Simulation summary

- NiAuSn$_{4}$ (P4/mmm, #123): r2SCAN mean density of states in a window of roughly ±0.2 eV centred on E$_{F}$ 0.399 states/eV per atom
- Ni$_{3}$AgCu$_{2}$Al$_{8}$ (Pm, #6): r2SCAN mean density of states in a window of roughly ±0.4 eV centred on E$_{F}$ 0.370 states/eV per atom
- Sn3GeO8 (Pmmm): HSE06 calculated largest energy gap near the Fermi level 2.589 eV, calculated HOMO-LUMO energy gap ΔE$_{HL}$ 2.589 eV
- SbVO$_{4}$(001) (P2$_{1}$/c, #14), 5.2 Å thick film: r2SCAN (remark: not the ground state) ionization energy 6.57 eV
- CaRu$_{2}$O$_{6}$(11-20) (P-31m, #162), 10.4 Å thick film: HSE06 (remark: doubtful: it includes the strain energy of another functional's geometry) surface energy per unit area 0.28 J m⁻²
- InNbO4 (P2/c): r2SCAN mean bond length at the In site for 6-fold coordination 2.175 Å
- In$_{4}$Se$_{3}$S (P6$_{3}$mc, #186), arsenic-on-sulfur substitution, sublattice concentration 1/6: rVV10 ΔE$_{sub}$ 1.55 eV
- HfFeIn$_{5}$ (Pmmm, #47): HSE06 mean density of states in a window of roughly ±0.4 eV centred on E$_{F}$ 0.378 states/eV per atom, maximum local spin moment 2.855 μB
- PtSeTe(010) (P2$_{1}$/m, #11), 5.9 Å thick film: HSE06 mean density of states in a window of roughly ±0.2 eV centred on E$_{F}$ 0.307 states/eV per atom
- HfTiSe$_{3}$Te (Pm, #6), ultrathin sheet, 1 layer thick: r2SCAN+D3(BJ) mean nearest-neighbour (NN) spacing 2.618 Å, out-of-plane distance between the outermost atoms 3.318 Å, lattice parameter a 3.703 Å, b 6.436 Å
- KLi$_{2}$Sb(010) (Pmmn, #59), 14.0 Å thick film: TASK (remark: doubtful: the result may have an error that comes from the set-up or the analysis) calculated minimum direct energy gap 2.635 eV
- SrPtGe (P2$_{1}$3, #198): r2SCAN mean density of states in a window of roughly ±0.4 eV centred on E$_{F}$ 0.245 states/eV per atom
- YSc$_{2}$N (R-3m, #166), neutral vacancy on the scandium sublattice, pure-element reservoirs, 36-atom supercell: HSE06 (remark: doubtful: it includes the strain energy of another functional's geometry) formation energy 2.61 eV
- HfZr$_{2}$Co$_{3}$(10-10) (P-3m1, #164), 3.8 Å thick film: HISS (remark: doubtful) net magnetic moment μ 0.41 μB per atom
- Y$_{2}$Pt$_{3}$AlSi$_{4}$ (P-4m2, #115), neutral vacancy on the platinum sublattice (4-fold site), 30-atom simulation cell: r2SCAN+SOC mean density of states in a window of roughly ±0.4 eV centred on E$_{F}$ 0.285 states/eV per atom
- HfRhNi$_{4}$ (F-43m, #216), platinum-on-rhodium substitution, sublattice concentration 1/4: r2SCAN lattice parameter a 6.679 Å, doped-site bond distance d$_{avg}$, averaged over the 16 nearest neighbours 2.808 Å, change in average atomic volume 0.304 %
- ZrTiSe$_{2}$Te$_{2}$, ultrathin sheet: r2SCAN WF 5.12 eV
- WB2 (R-3m), (10-11) surface, 12.3 Å film: HISS+SOC mean density of states in a window of roughly ±0.2 eV centred on E$_{F}$ 0.196 states/eV per atom
- SiGe4C3 (I-42m): PBEsol Debye temperature derived from elastic moduli 618.4 K
- BaRh$_{2}$GaAs (I4mm, #107), lead-on-arsenic substitution, sublattice concentration 1/5: PBEsol ΔE$_{sub}$ 1.69 eV
- Fe$_{3}$Co$_{2}$Pt$_{3}$Ni$_{4}$ (Pm, #6): r2SCAN mean density of states in a window of roughly ±0.4 eV centred on E$_{F}$ 0.561 states/eV per atom, degree of spin polarisation around E$_{F}$ -43.07 %, maximum local spin moment 3.197 μB
- TaAl (I4$_{1}$/amd, #141): PBEsol formation energy -0.17 eV/atom; vs experimental value: TaAl (phase not stated): formation enthalpy = -19.2 kcal/mol (298 K)
- chalcopyrite ZnSnAs$_{2}$ (I-42d, #122), copper-on-tin substitution, sublattice concentration 1/10: r2SCAN lattice parameter a 5.823 Å, c-axis lattice parameter 11.68 Å, doped-site bond distance d$_{avg}$, averaged over the 4 nearest neighbours 2.372 Å, change in average atomic volume -2.034 %
- Mg$_{2}$Pd$_{3}$As$_{2}$(100) (C2/m, #12), 9.5 Å thick film: MACE-MPA-0 (machine-learned potential) surface energy per unit area 0.64 J m⁻²
- Mg$_{4}$YCu (Cmmm, #65): LDA mean density of states in a window of roughly ±0.4 eV centred on E$_{F}$ 0.507 states/eV per atom
- In$_{3}$Al$_{2}$NP$_{4}$ (Cm, #8): PBEsol bulk modulus 84 GPa
- Ti$_{3}$MoCo$_{2}$Si$_{3}$(010) (Amm2, #38), 16.1 Å thick film: HSE06 calculated energy band gap 0.00 eV
- alpha-NiMoO$_{4}$, antimony-on-nickel substitution (site 2 of 2), sublattice concentration 1/4: AM05+U cell spin magnetic moment 5 μB, maximum local spin moment 1.755 μB
- NbTi$_{5}$C$_{6}$ (P2/m, #10), nitrogen-on-carbon substitution (site 2 of 4), sublattice concentration 1/24: r2SCAN mean density of states in a window of roughly ±0.4 eV centred on E$_{F}$ 0.218 states/eV per atom
- Y$_{2}$IrSi$_{2}$(100) (P4/mbm, #127), 12.9 Å thick film: PBEsol WF 3.41 eV
- HfZrN(11-20) (P3m1, #156), 4.8 Å thick film: r2SCAN mean nearest-neighbour (NN) spacing 2.110 Å, separation of the film's two opposite outermost atomic planes 3.206 Å, minimum atomic pair distance r$_{min}$ 2.042 Å
- HfTa$_{5}$N$_{6}$ (P-3m1, #164): r2SCAN lattice parameter a 2.929 Å, c-axis lattice parameter 17.66 Å